AuScSSe [No. 156] by PBE+D3(BJ) -> mass density 6.221 g/cm3, mean nearest-neighbour (NN) spacing 2.489 Å, unit cell dimension a 4.218 Å, d_avg (Sc site to first-shell neighbours) 2.403 Å
SnSi2 [I4/mmm] by LDA -> density of states N(E) averaged over approximately E_F ± 0.2 eV 0.483 states/eV per atom